First-principles data

orthorhombic Sc₂O₂ClBr in Pmm2, isolated sheet, 1-layer-thick film
functional: rVV10
remark: doubtful
electron affinity: 4.2 eV

Ca2SnO4 in Pbam, (100) surface, 11.5 Å film
functional: r2SCAN
computed smallest direct gap: 2.278 eV
measured: bulk Ca2SnO4 (Pbam): band gap = 5.05 eV

Sc3PdSn2 in P4/mmm
functional: r2SCAN
lattice constant a: 3.299 Å
lattice constant c: 11.63 Å
density: 6.280 g/cm³
mean distance to the nearest neighbour: 2.990 Å
mean distance from Sn to its 14 nearest neighbours: 3.297 Å

MgCoB in P4/nmm
functional: r2SCAN
density of states within about 0.2 eV of the Fermi level: 0.210 states/eV per atom